{"formula": "MoCrC2", "sg": "P63/mmc", "xc": "SevenNet-0 (machine-learned potential)", "Hill shear modulus [GPa]": 90.95, "Hill Young's modulus E_H [GPa]": 244.8, "elastic tensor component C11 [GPa]": 317.1, "elastic tensor component C12 [GPa]": 200.6, "elastic tensor component C13 [GPa]": 208.5, "elastic tensor component C33 [GPa]": 609.1}
{"formula": "orthorhombic Fe₂PtNi₅", "sg": "No. 65", "xc": "SevenNet-l3i5 (machine-learned potential)", "Hill shear modulus [GPa]": 68.54, "Hill Young's modulus E_H [GPa]": 183.1, "ν_H": 0.336}